Compound, Space group, System, Functional, Remark, Result
monoclinic zirconium dioxide, -, "(N_O + Sr_Zr) complex, defect charge -1, O site with CN = 3, C1 point symmetry", HSE06 at r²SCAN's lattice, -, d(N–O) at the defect 1.490 angstrom
O vacancy near the polar 4H-SiC/SiO2 interfaces (model 3), -, "0.6 Å into the amorphous SiO2 from interface 2, the C face, (000-1), of 4H-SiC against SiO2, total charge 0, reaction: Si-C + H2 → Si-H + H-C", r2SCAN meta-GGA, one path at one site in one model; may include a change elsewhere in the stack; not checked against measurements, ΔE_IS vs. neutral site + H2(g) 0.07 eV; apparent activation energy relative to the separated neutral site and gas-phase H2 2.82 eV; energy of the final state with respect to the neutral site plus free H2 0.57 eV
Re_i in amorphous TiSi, -, "optimized from starting points in the largest free-volume pockets, avg. over sites", PBEsol on r²SCAN geometries, not checked against measurements; a learned potential made the glass, dissolution energy relative to bulk Re 0.10 eV
bare CoSi2(111) slab whose topmost trilayer is Si–Co–Si, -, "C atom (bonded to O and Co; one of 7 alike) of intact adsorbed Co2(CO)8, adsorbate coverage of 0.91 per nm²", PBEsol ΔSCF on r²SCAN+rVV10 geometries, "not checked against measurements; at best metastable, as a reacted form is lower", "core-level C 1s binding-energy shift (relative to C bonded to O and Co in gaseous Co2(CO)8, a mean over 6 such atoms, after adding the adsorbate-free surface's work function) -1.87 eV"
amorphous Al2O3 with 7.2 OH per nm², -, "O atom (in a molecule with no bond to the surface; bonded to C; one of 3 alike) of intact adsorbed tricarbonyl(2,3-dimethylbutadiene)ruthenium, coverage 0.90 per nm²", PBEsol ΔSCF on r²SCAN+rVV10 geometries, "its lab check passed, but had no case like this; one small patch, and a learned potential made the glass; the surface is metastable, as it has a lower form", "O 1s binding energy (referenced to the vacuum level of the adsorbate-free surface, calibrated to one measured line) 538.96 eV; O 1s CLS relative to the substrate component 2.92 eV"
amorphous Ru72B28 with one Ru atom replaced by Pd, -, site average, PBEsol on r²SCAN geometries, the same calculation in r2SCAN missed its lab check; a learned potential made the glass; some hops differ from the host atom's; sites were chosen for an easy hop of the host's atom, "E_a(vacancy hop) − E_a(Ru self-hop), from barrier difference minus vacancy binding -0.64 eV"
gas-phase ligand exchange Co(tmeda)Cl2 + SiH3N(CH3)2 → Co(N(CH3)2)(tmeda)Cl + SiH3Cl, -, tmeda: tetramethylethylenediamine, collision-limit rate theory on PW6B95-D3(BJ)//ωB97X-D3(BJ), "not checked against measurements; no saddle was found, and the real rate may be far lower", log10 of an upper bound on the high-pressure-limit rate coefficient in cm³ molecule⁻¹ s⁻¹ at 100 °C -22.9; log10 of an upper bound on the high-pressure-limit rate coefficient in cm³ molecule⁻¹ s⁻¹ at 200 °C -20.2; log10 of an upper bound on the high-pressure-limit rate coefficient in cm³ molecule⁻¹ s⁻¹ at 300 °C -18.4; log10 of an upper bound on the high-pressure-limit rate coefficient in cm³ molecule⁻¹ s⁻¹ at 400 °C -17.2
H3O⁺-mediated Ge–O bond hydrolysis in Ge(OGeH3)(OH)2–OGeH3 (GeO2 cluster model) in aqueous solution, -, "3 extra explicit H2O, [etchant] = 1 M, associative pathway", ωB97M-V/SMD//B3LYP-D4, "this method missed its lab check; probably too high, as the hydronium must stay beside the bond", "effective activation Gibbs energy at 25 °C (maximum rise above the lowest preceding minimum, reactants included) 47.3 kJ/mol; log10 of the pseudo-first-order Eyring rate constant per bond in s⁻¹ at 25 °C and 1 mol/L etchant 4.5; log_10 of the per-bond second-order Eyring rate constant (M⁻¹ s⁻¹) at 25 °C in the dilute limit 4.5"
Ti at the Σ13 (510)[001] symmetric tilt grain boundary in fcc Al, -, "substituting for Al, 0.82 solute atoms per nm²", PBEsol + Landauer transport, the same calculation in r2SCAN missed its lab check on pure metals' clean boundaries; may not be converged, segregation-induced change in GB specific resistance 0.082 fΩ m²; area-normalized resistance 0.349 fΩ m²; average electron reflection coefficient 34.9 %; Landauer conductance per unit area 0.9977 ×10¹⁵ S/m²
amorphous In2O3, -, "O atom (bonded to 4 In; 3.23 Å from the defect) at interstitial H (charge +1; as a hydroxyl; nearest metals In at 2.5 Å, In at 2.6 Å, In at 2.7 Å, In at 2.8 Å and In at 3.0 Å)", LAK on r²SCAN geometries, such values missed their lab check; a learned potential made the glass, NQCC C_Q for ¹⁷O -2.96 MHz
silicon, -, "(Au_Si + Ga_Si) complex, charge 0, spin 1, about C3v symmetry, nucleus: Si with 4 Si at 2.35 to 2.36 Å, 7.72 Å from the atom with the most spin, mean of 6 alike", PBEsol on HSE06 geometries, the ground state is unsure, Voronoi spin population of the atom 0.015 electrons
the reaction CNH2* → NH2* + C* on Pt(111), -, -, optB88-vdW//rev-vdW-DF2, not checked against measurements, reaction energy for separately adsorbed reactants and products 0.85 eV
Ge-N bond breaking at the oxidized surface of germanium nitride (modeled by the cluster GeF3-NH2) by an aqueous F⁻ etchant, -, "3 extra explicit H2O, [etchant] = 1 M, associative pathway", ωB97M-V/SMD//B3LYP-D4, this method missed its lab check, "effective activation Gibbs energy at 25 °C (maximum rise above the lowest preceding minimum, reactants included) 72.2 kJ/mol; log10 of the pseudo-first-order Eyring rate constant per bond in s⁻¹ at 25 °C and 1 mol/L etchant 0.1"
the reaction Ru(CH2CHCHCH2)(PhEt)* → Ru(CH2CHCCH2)(PhEt)* + H* on Ru(10-15) precovered with 5.9 CO per nm², -, "1.69 nm² cell, PhEt: ethylbenzene", optB88-vdW//rev-vdW-DF2, the same calculation in rev-vdW-DF2 missed its lab check on clean surfaces' barriers, "change in transition-state energy from the clean surface, with both energies relative to the gas 0.42 eV"
Mn transport along the Σ11 (332)/[1-10] symmetric tilt grain boundary in face-centred cubic Cu, -, -, DFT (PBEsol), the same calculation in r2SCAN missed its lab check; may depend on the cell's width, "activation energy in the easiest direction minus the bulk value -0.68 eV; E_a,gb(min) − E_a,bulk + ΔE_seg -0.83 eV"
a-InGaZnO (In:Ga:Zn = 1:3:6), -, "O atom (bonded to 2 In and 2 Zn; 2.81 Å from the defect) at an O vacancy holding one H (charge +1; as H on metal; the missing O was bonded to 3 In and 1 Zn; nearest metals In at 2.2 Å, In at 2.5 Å, Zn at 2.5 Å, In at 2.5 Å and In at 3.0 Å)", HSE06 on r²SCAN geometries, such values missed their lab check; a learned potential made the glass, NQCC C_Q for ¹⁷O 3.92 MHz
"orthorhombic antipolar Hf0.5Zr0.5O2 (space group No. 61, Pbca) containing barium on 3.12% of its cation sites and charge-balancing oxygen vacancies on 1.56% of its O sites", -, "in-plane cell vectors of the polar phase's (001) plane scaled by -2% biaxial strain, own orientation of lowest energy, one special quasi-random Zr16Hf15BaO63 cell", r²SCAN+rVV10, not checked against measurements, theoretical bandgap energy (counting any defect levels) 4.41 eV
pristine hexagonal La2O3(0001), -, "S atom (in F4S; bonded to 4 F) of reacted SF6 (split into F4S (on La) and 2 × F (on La)), adsorbate coverage of 0.83 per nm²", r²SCAN ΔSCF on r²SCAN+rVV10 geometries, "not checked against measurements; other products may be lower; a little less sure, as it converged slowly", S 2p3/2 core-level shift with respect to S bound to 6 F atoms in gaseous SF6 -5.55 eV; screening contribution to the S 2p3/2 binding energy shift with respect to S bound to 6 F atoms in gaseous SF6 -1.92 eV
CHC adsorbed on Al-terminated D023-ZrAl3(110), -, -, optB88-vdW//rev-vdW-DF2, the same calculation in rev-vdW-DF2 missed its lab check, ΔE_f [CH4(g)/H2(g) reference] 3.01 eV
Zn_3 cluster on a 1T-SnS2 monolayer, -, most stable 3D or vertical isomer, r²SCAN+rVV10, -, "shortest Zn-Zn bond length in the cluster 2.37 angstrom; minimum distance to surface S atoms 2.37 angstrom; overall charge state of the cluster from Bader charge analysis 1.20 e; Hirshfeld-partitioned net spin moment on the supported cluster 0.0 μB; binding energy of the cluster to the surface, relative to the free cluster in the same frozen geometry (positive if bound) 2.61 eV"
reaction Ni(CH2CHCH2)(Cp)* → Ni(Cp)* + CH2CHCH2* on Ni/Si-terminated NiSi(111) precovered with 7.8 Ni per nm², -, surface cell area 1.16 nm², harmonic transition-state theory on RPBE//rev-vdW-DF2, "an adsorbed state may be short-lived; the barrier may be far too high, as the top wasn't joined to the reactant; a lower path, on which other bonds change too, may exist; no saddle, as the path falls straight to the products; may be too fast, as any rise to the separated fragments isn't counted", log10 of the forward rate coefficient in s⁻¹ at 200 °C 12.4; log10 of the forward rate coefficient in s⁻¹ at 300 °C 12.5; log10 of the forward rate coefficient in s⁻¹ at 400 °C 12.6
interstitial oxygen in amorphous indium gallium zinc oxide (In:Ga:Zn = 1:1:2), -, "site hosting a peroxo group at defect charge 0, one O having Ga neighbors at 1.97 and 2.05 Å, its partner Ga at 1.92 Å and Zn at 1.95 Å", r2SCAN meta-GGA, "a learned potential made the glass; not checked against measurements, and a related check on crystals missed; one site in one model; includes a lasting rearrangement of the glass", E(0/2-) - E_VBM 0.58 eV
clean GaAs(111)B(2×2) slab, -, "reaction Zn(CH3)2(g) → ZnCH3* + CH3* (dissociative adsorption) at two atoms of one trimer (bare As and bare As), 1.66 nm² surface cell", HSE06-D3(BJ)//r²SCAN+rVV10, r2SCAN+rVV10 missed its lab check on barriers, "E_a (relative to the adsorbed state) 0.83 eV; relative energy of the transition state (zero = separated reactants) 0.31 eV; reverse activation barrier E_a(rev) 1.43 eV; overall activation energy, largest rise from any state to a later one 0.83 eV"
amorphous In-Ga-Zn oxide (In:Ga:Zn = 5:1:6), -, "In atom (bonded to 6 O; 2.97 Å from the defect) at interstitial H (charge +1; as a hydroxyl; nearest metals In at 2.4 Å, Zn at 2.5 Å, In at 2.6 Å, In at 2.7 Å and In at 3.0 Å)", r2SCAN meta-GGA, "such values missed their lab check, which had only other elements; a learned potential made the glass", quadrupole coupling constant C_Q of ¹¹⁵In -138 MHz; EFG asymmetry parameter η 0.56
bare In0.5Ga0.5As(110) surface, -, "S atom (bonded to 2 H, and to Ga of the surface) of intact adsorbed H2S, adsorbate coverage of 0.69 per nm²", r²SCAN+rVV10, the alloy is an ordered stand-in, shortest S-H bond distance 1.36 angstrom; longest S-H bond distance 1.38 angstrom; S–Ga bond length to the surface 2.53 angstrom; perpendicular height above the outermost heavy atom of the adsorbate-free substrate 1.4 angstrom
amorphous indium-zinc oxide (1:3 In:Zn), -, "Zn atom (with a share of the trapped electrons; neighbours O at 1.91, 1.99 and 1.99 Å; nearest metal In at 2.62 Å; 4.74 Å from the defect) at interstitial H (charge -1; as a hydroxyl; nearest metals Zn at 2.3 Å, Zn at 2.5 Å, Zn at 2.7 Å, In at 2.7 Å and In at 2.7 Å)", HSE06 ΔSCF on r²SCAN geometries, "not checked against measurements; a learned potential made the glass; it may ionize in a larger cell; metals trap two of the electrons, and in HSE06 such forms are almost never as stable as charge +1; without the cell's charged background, about 0.2 eV higher per unit of positive charge", core-electron binding energy shift ΔCEBE of Zn 2p from the Zn mean in the defect-free film -0.02 eV
bimolecular gas-phase exchange MoH2Cl2 + AlH3 → MoH3Cl + AlH2Cl, -, -, ωB97X-D3(BJ), -, "reaction entropy ΔS_r (298 K, 1 bar) 5.6 J/(mol K); zero-point vibrational energy contribution to the heat of reaction 2.7 kJ/mol"
Ga dangling bond back-bonded to three N atoms near the interface of SiO2 on the polar faces of GaN, -, "0.7 Å into the GaN from interface 1, the Ga face, (0001), of GaN against SiO2, total charge 0, reaction: among the atoms of Ga-H + H′2, a step that breaks Ga-O, Ga-H and H-H and forms Ga-H and H-H", r²SCAN+rVV10, one path at one site in one model; the products have a lower arrangement; not checked against measurements, ΔE = E_final − E_initial 0.63 eV
[Hf(C2H4NO2)(OH)2(H2O)3]⁺ dissolved in water, -, "pentagonal bipyramidal, singlet, ligand bound by 1 amine N and 1 carboxyl O; ligand, in any protonation state: glycinate", ωB97M-V/SMD//B3LYP-D4 with 12 explicit outer waters, -, sum of IAO charges on the outer-shell water molecules 0.22 e
Zn3MgSe4, "P-43m, cubic", "point defect B_Se, atomically ordered alloy", r2SCAN meta-GGA, this charge state isn't settled, "B–Se nearest-neighbour bond length for charge +5 1.97 angstrom; B off-site displacement, q = +5 3.04 angstrom; B–Se nearest-neighbour bond length for charge +3 2.00 angstrom; B off-site displacement, q = +3 2.45 angstrom; B–Zn nearest-neighbour bond length for charge 0 2.09 angstrom; B off-site displacement, q = 0 0.31 angstrom"
Al3Ir, "P63/mmc, hexagonal", "Na3As structure, under uniaxial tensile stress along [2-1-10]", r2SCAN meta-GGA, past the first instability in r2SCAN, lateral strain ε_lat parallel to [0001] at 5% axial extension -0.3 %; lateral strain ε_lat parallel to [0001] at 7.5% axial extension -0.4 %; lateral strain ε_lat parallel to [0001] at 10% axial extension -0.5 %; lateral strain ε_lat parallel to [0001] at 12.5% axial extension -0.7 %; lateral strain ε_lat parallel to [0001] at 15% axial extension -0.8 %; lateral strain ε_lat parallel to [0001] at 17.5% axial extension -1.1 %
F_i near the a-HfO2/a-InGa3Zn2O8 interface, -, "on the a-InGa3Zn2O8 side, 5.4 Å from interface 1, bonds: 1 Ga at charge +1, 2 Zn at charge -1, Fermi level at the valence band maximum of a-InGa3Zn2O8, chemical potential from F2 molecules", r2SCAN meta-GGA, one site in one model; includes a wider rearrangement of the stack; the defect moves or rebonds away from this site; not checked against measurements, formation energy of the defect with charge q = +1 -2.31 eV